HSE06 hybrid DFT gives Ba₂Ag₂HfSe₅ [C2/m, no. 12] a calculated band gap of 0.90 eV. r2SCAN+rVV10 gives the (10-11) surface of LiAsF6·3H2O [P63mc] a specific surface energy of 0.23 J m-2. r2SCAN+rVV10 predicts that a (1 0 1)-oriented surface of Ca₃Se₂S [Cc, no. 9] has a specific surface energy of 0.61 J m-2. r2SCAN meta-GGA gives BaRhSn4 [Cmcm] an E_form of -0.51 eV/atom. r2SCAN+rVV10 gives ordered Mg₀.₇₅Hg₀.₂₅Se [P4̄3m, no. 215] a shear modulus G of 16 GPa and a tensile modulus of 43 GPa. r2SCAN meta-GGA gives Au₃Pb [Pm3̄m, no. 221] a volume of 20.4 Å³/atom. r2SCAN meta-GGA gives Y₃Ga₁₁ [Immm, no. 71] a ρ_calc of 6.48 g/cm³, an energy relative to the most stable decomposition products of 44 meV per atom, an E_coh of 3.58 eV/atom and a density of states at the Fermi energy of 0.25 per eV per atom. r2SCAN with the gap of HSE06, with independent particles gives MgGa₂GeN₄ [I4̄2m, no. 121] a max. principal RI (λ = 532 nm) of 2.27. r2SCAN meta-GGA gives BaPtTeO₆ [P312, no. 149] a bulk modulus B of 103 GPa. r2SCAN meta-GGA gives Pa₂ZnAl₃ [P6₃/mmc, no. 194] a plasma frequency anisotropy ωp,mid/ωp,max along the principal axes of 0.90, a fraction of incident solar radiation absorbed by a flat surface of 33 %, a T_vis (daylight, 10 nm thick film) of 22 %, a localised surface plasmon Q factor (−ε1/ε2) for 633 nm light of 0.41, an optical reflectance for 633 nm light of 63 % and a ΔR between polarizations at 633 nm of 6 points. r2SCAN meta-GGA predicts that Nb₉O₂₁(AsO₄) [I4̄, no. 82] has a volume of 13.5 Å³/atom. a fit to the RPA's screening (on r2SCAN's bands) gives CaBi₂O₆ [P3̄1m, no. 162] a range-separation parameter of 1.35 Å⁻¹. r2SCAN meta-GGA gives BaCa2Y6O12 [P-6] a magnetic moment per atom of 0.00 μB per atom. r2SCAN meta-GGA predicts that Mg₆SeS₅ [C2/m, no. 12] has a r2SCAN phonon thermal conductivity in the a direction at room temperature from Boltzmann transport theory of 6.46 W/mK, a component of the lattice thermal conductivity tensor along b at room temperature (DFT-r2SCAN, BTE) of 6.13 W/mK, a c-axis κ_lat at room temperature from first-principles Boltzmann transport (r²SCAN) of 6.52 W/mK, a Λ50 at room temperature (phonon BTE, r2SCAN) of 41.5 nm, a directionally averaged lattice thermal conductivity κl at room temperature for a monoisotopic composition (Peierls–Boltzmann equation, r2SCAN) of 6.43 W/mK and a four-phonon scattering rate of heat-carrying phonons normalized to their total rate at room temperature (Boltzmann equation, r2SCAN functional) of 10.5 %. Boltzmann equation in the hybrid HSE06 predicts that Sc2MoO6 [P321] (temperature: 300) has an average lattice thermal conductivity at room temperature (HSE06) of 2.81 W/mK, a lowest principal lattice thermal conductivity (LTC) at room temperature from an HSE06 phonon BTE calculation of 2.76 W/mK, a HSE06 Boltzmann-transport lattice thermal conductivity anisotropy (highest/lowest direction) at room temperature of 1.03, an average phonon broadening relative to mode frequency at room temperature from the BTE with the HSE06 hybrid functional of 4.44 % and a relative weight of the Wigner coherence term in κ_lat at room temperature (BTE with the HSE06 hybrid functional) of 28.63 %. Boltzmann equation in PET-MAD, on a structure that the potential relaxed and DFT didn't gives Mg₂InSbN₄ [Pmn2₁, no. 31] (temperature: 300) an average phonon thermal conductivity at room temperature from Boltzmann transport with an ML potential of 48.18 W/mK, a BTE-calculated κ_latt in the direction of easiest heat flow at room temperature (ML interatomic potential) of 59.54 W/mK, a lattice thermal conductivity along the least conductive direction at room temperature (BTE, machine-learned potential) of 37.34 W/mK, a κL anisotropy (max/min) at room temperature from the phonon BTE with an ML potential of 1.59, a directionally averaged lattice thermal conductivity κL of the isotopically pure crystal at room temperature from the phonon BTE with an ML potential of 49.38 W/mK and an avg. phonon linewidth/frequency (300 K, BTE, ML potential) of 0.43 %.